{"compound": "AgNO3", "space_group": "P21212", "system": "(001) face, 5.1 Å film", "method": "PBEsol", "EA [eV]": 4.26}
{"compound": "ordered HfS0.5Se1.5", "system": "two-dimensional structure", "method": "PBEsol", "EA [eV]": 5.12}
{"compound": "CuInTe2", "space_group": "Pmn21", "system": "(100) face, 4.4 Å film", "method": "HSE06", "EA [eV]": 3.78}
{"compound": "Sn3S4Se2", "space_group": "R3", "system": "sheet, 2 layers", "method": "rVV10", "remark": "doubtful", "EA [eV]": 5.37}